Computed values

## monoclinic chromium cobalt nickel boride CrCo2NiB4 [Pm]
MACE-MPA-0 (machine-learned potential) results
shear modulus (Hill average): 121.0 GPa
Young's modulus (Hill average): 315.6 GPa
Poisson's ratio (Hill average): 0.304
longitudinal speed of sound in a polycrystal: 7.809 km/s
transverse speed of sound in a polycrystal: 4.140 km/s
elastic Debye temperature: 688.9 K